orthorhombic TaV2Ni6Zn3 [No. 65] was studied in WC, where its electronic density of states near the Fermi level (within about 0.4 eV) equals 0.659 states/eV per atom.
Zr at the Sc position in trigonal YSc2N3 [No. 164] (on 1 of 8 sublattice sites) was studied in vdW-DF, where its electronic density of states near the Fermi level (within about 0.4 eV) equals 0.095 states/eV per atom.
Within SOGGA, W at the Ta position in tetragonal TaNi9Sb2 [No. 123] (on 1 of 4 sublattice sites) is found to have an electronic density of states near the Fermi level (within about 0.4 eV) of 0.718 states/eV per atom.
Within HSE06, a neutral Al vacancy defect in rhombohedral CaCuZnAl [No. 160] (32-atom supercell) is found to have an electronic density of states near the Fermi level (within about 0.4 eV) of 0.351 states/eV per atom.
Si substituting for Al in MnCu2Al Heusler alloy [Fm-3m] (25% Si) was studied in HSE12s (remark: doubtful: the k-mesh, or the interpolation on it, may be too coarse), where its electronic density of states near the Fermi level (within about 0.4 eV) equals 0.262 states/eV per atom and its spin polarisation of the electronic states near the Fermi level equals -13.55 %.
triclinic TiRhPtPd [No. 2] was studied in SCAN+rVV10, where its electronic density of states near the Fermi level (within about 0.4 eV) equals 0.590 states/eV per atom.
Within r²SCAN, a neutral Mn-on-Fe antisite (site 2 of 3) in orthorhombic MnFe3B4 [No. 25] (32-atom supercell) is found to have an electronic density of states near the Fermi level (within about 0.4 eV) of 0.403 states/eV per atom, a spin polarisation of the electronic states near the Fermi level of -29.85 %, a total spin moment per cell of 33.51 μ_B and a largest on-site spin moment of 2.511 μ_B.
Within HSE12s, W at the Tc position in orthorhombic technetium tribromide [No. 59] (dopant: W, 25%) is found to have an electronic density of states near the Fermi level (within about 0.4 eV) of 0.435 states/eV per atom.
Within r²SCAN, Ta substituting for Ti in Heusler TiCo2Al [Fm-3m] (1 in 8) is found to have an electronic density of states near the Fermi level (within about 0.4 eV) of 0.338 states/eV per atom, a spin polarisation of the electronic states near the Fermi level of 87.17 %, a total spin moment per cell of 9 μ_B and a largest on-site spin moment of 0.877 μ_B.
Within GFN1-xTB (tight binding), a neutral Ge vacancy defect (site 10 of 12) in monoclinic ordered Sn0.125Ge0.75Si0.125 [No. 8] (48-atom supercell) is found to have an electronic density of states near the Fermi level (within about 0.4 eV) of 0.212 states/eV per atom.
Within r²SCAN, a neutral Ag vacancy defect in tetragonal AgIn4 [No. 139] (25-atom supercell) (remark: doubtful) is found to have an electronic density of states near the Fermi level (within about 0.4 eV) of 0.386 states/eV per atom.
Within LDA, Au at the In position in cubic MgAgCuIn [No. 216] (on 1 of 8 sublattice sites) is found to have an electronic density of states near the Fermi level (within about 0.4 eV) of 0.230 states/eV per atom.
Within WC, Cu3Au-type PtCu3 is found to have an electronic density of states near the Fermi level (within about 0.4 eV) of 0.515 states/eV per atom.
Within HISS, a neutral Au vacancy (site 4 of 4) in Au4AgCu2Sn5 [P3m1] (36-atom cell) is found to have an electronic density of states near the Fermi level (within about 0.4 eV) of 0.308 states/eV per atom.
Within HSE06, Pb substituting for As in La4SnAsS2 [P2/m] (1 in 4) is found to have an electronic density of states near the Fermi level (within about 0.4 eV) of 0.260 states/eV per atom.
Pt2Ag7 [P-62m] was studied in LDA, where its electronic density of states near the Fermi level (within about 0.4 eV) equals 0.395 states/eV per atom.
orthorhombic PdAu14In [No. 38] was studied in LDA, where its electronic density of states near the Fermi level (within about 0.4 eV) equals 0.286 states/eV per atom.
Within HSE06, Sn at the In position in orthorhombic La2InBi5 [No. 65] (on 1 of 4 sublattice sites) is found to have an electronic density of states near the Fermi level (within about 0.4 eV) of 0.476 states/eV per atom.
Nb at the Ti position (8-fold site) in hexagonal Ti5Ge3 [No. 193] (on 1 of 20 sublattice sites) was studied in HSE06, where its electronic density of states near the Fermi level (within about 0.4 eV) equals 0.430 states/eV per atom.
orthorhombic V3Pt5 [No. 38] was studied in r²SCAN, where its electronic density of states near the Fermi level (within about 0.4 eV) equals 0.942 states/eV per atom.
Within HSE06, Si at the Ga position (next to 1 P and 3 Sb) in monoclinic ordered In0.2Ga0.8P0.4Sb0.6 [No. 8] (on 1 of 12 sublattice sites) is found to have an electronic density of states near the Fermi level (within about 0.4 eV) of 0.167 states/eV per atom.
Within LDA, Se at the N position (5-fold site) in tetragonal Ta4N5 [No. 87] (on 1 of 20 sublattice sites) is found to have an electronic density of states near the Fermi level (within about 0.4 eV) of 0.206 states/eV per atom.
rhombohedral Ta2W3S9Se [No. 160] was studied in r²SCAN, where its electronic density of states near the Fermi level (within about 0.4 eV) equals 0.268 states/eV per atom.
Ru substituting for Ir in Mn2IrRhCo2Al2 [P-4m2] (1 in 4) was studied in r²SCAN, where its electronic density of states near the Fermi level (within about 0.4 eV) equals 0.732 states/eV per atom, its spin polarisation of the electronic states near the Fermi level equals 26.38 %, its total spin moment per cell equals 33.03 μ_B and its largest on-site spin moment equals 3.284 μ_B.
Au substituting for Ir in IrCoPt [I4mm] (1 in 18) was studied in SOGGA, where its electronic density of states near the Fermi level (within about 0.4 eV) equals 1.261 states/eV per atom, its spin polarisation of the electronic states near the Fermi level equals -2.07 % and its largest on-site spin moment equals 1.735 μ_B.
orthorhombic ordered Ta0.5Nb0.5Ru2Rh [No. 25] was studied in r2SCAN+SOC, where its electronic density of states near the Fermi level (within about 0.4 eV) equals 0.909 states/eV per atom.
Ag at the In position in rhombohedral Rh3In3Ga [No. 166] (dopant: Ag, 16.7%) was studied in LDA, where its electronic density of states near the Fermi level (within about 0.4 eV) equals 0.477 states/eV per atom.
Within optB88-vdW, hexagonal tantalum diboride is found to have an electronic density of states near the Fermi level (within about 0.4 eV) of 0.321 states/eV per atom.
monoclinic zirconium disilicide [No. 15] was studied in r2SCAN+rVV10+SOC, where its electronic density of states near the Fermi level (within about 0.4 eV) equals 0.254 states/eV per atom.
Within r²SCAN, trigonal Fe6Co5Ni [No. 164] is found to have an electronic density of states near the Fermi level (within about 0.4 eV) of 0.622 states/eV per atom, a spin polarisation of the electronic states near the Fermi level of -56.61 % and a largest on-site spin moment of 3.114 μ_B.
tetragonal CoPtNi6 [No. 123] was studied in SOGGA, where its electronic density of states near the Fermi level (within about 0.4 eV) equals 1.418 states/eV per atom, its spin polarisation of the electronic states near the Fermi level equals -59.71 % and its largest on-site spin moment equals 1.794 μ_B.
Within PBEsol, a neutral Si-on-Ni antisite in orthorhombic Hf2NiSi3 [No. 69] (36-atom supercell) is found to have an electronic density of states near the Fermi level (within about 0.4 eV) of 0.325 states/eV per atom.